Simulation summary

Crystal, System, Theory, Result
second intermediate in the aqueous cleavage of the Ge-O bond of Ge(OH)3-OSiH3 (a cluster model of SiGe's oxide) by HF, "4 further explicit waters, etchant at 1 mol/L, associative path; at this point: adduct", ωB97M-V/SMD//B3LYP-D4, Wiberg bond order between the central Ge and the leaving O 0.39; IAO charge on the central Ge atom 1.77 e; IAO partial charge of the leaving oxygen atom -0.85 e; Wiberg index of the Ge–F bond just formed 0.52
first transition state for cleavage of the Ge–O bond in the GeO2 cluster model Ge(OH)3-OGe(OH)3 by HF2⁻ in aqueous solution, "6 further explicit waters, etchant at 1 mol/L, associative path; at this point: Ge-F forms", ωB97M-V/SMD//B3LYP-D4, Wiberg bond order between the central Ge and the leaving O 0.75; IAO charge on the central Ge atom 1.76 e; IAO partial charge of the leaving oxygen atom -0.94 e; Ge-F WBO (bond being formed) 0.12
third TS in the Ge-O bond-breaking reaction between HF2⁻(aq) and the GeO2 model cluster Ge(OH)3-OGe(OH)3, "4 further explicit waters, etchant at 1 mol/L, associative path; at this point: Ge-O breaks", ωB97M-V/SMD//B3LYP-D4, Wiberg bond order between the central Ge and the leaving O 0.13; IAO charge on the central Ge atom 1.81 e; IAO partial charge of the leaving oxygen atom -0.85 e
third transition state in the aqueous cleavage of the Ge-O bond of Ge(OH)3-OSiH3 (a cluster model of SiGe's oxide) by HF, "no further explicit waters, etchant at 1 mol/L, associative path; at this point: Ge-O breaks", ωB97M-V/SMD//B3LYP-D4, Wiberg bond order between the central Ge and the leaving O 0.07; IAO charge on the central Ge atom 1.84 e; IAO partial charge of the leaving oxygen atom -0.88 e
intermediate in the aqueous cleavage of the Ge-O bond of GeH(SiH3)2-OH (a cluster model of SiGe) by OH⁻, "3 further explicit waters, etchant at 1 mol/L, associative path; at this point: adduct", ωB97M-V/SMD//B3LYP-D4, Wiberg bond order between the central Ge and the leaving O 0.41; IAO charge on the central Ge atom 0.50 e; IAO partial charge of the leaving oxygen atom -0.93 e
second transition state in the aqueous cleavage of the Ge-O bond of Ge(OH)3-OSiH3 (a cluster model of SiGe's oxide) by H3PO4, "2 further explicit waters, etchant at 1 mol/L, associative path; at this point: H transfer", ωB97M-V/SMD//B3LYP-D4, Wiberg bond order between the central Ge and the leaving O 0.45; IAO charge on the central Ge atom 1.74 e; IAO partial charge of the leaving oxygen atom -0.88 e